Computed values

Task: estimate the TM result for Er1 O8 Rb3 V2 (P-3m1) ((11-20) plane strained biaxially by -1.2%) (remark: not the ground state).
Answer: largest spin moment on one atom 2.938 μB

Task: estimate the SCAN result for Ba1 P1 Rb1 (F-43m).
Answer: volume 39 Å³/atom

Task: estimate the SevenNet-0 (machine-learned potential) result for Co2 Fe1 Ga3 (P4/mmm) (remark: without LO-TO splitting).
Answer: highest zone-center phonon frequency 222 cm-1

Task: estimate the PET-OMat-S (machine-learned potential) result for CeRu2Sb2 (I4/mmm).
Answer: elastic constant C44 39.45 GPa, Poisson's ratio (Hill average) 0.309, longitudinal speed of sound in a polycrystal 4.202 km/s, transverse speed of sound in a polycrystal 2.207 km/s and elastic Debye temperature 263.1 K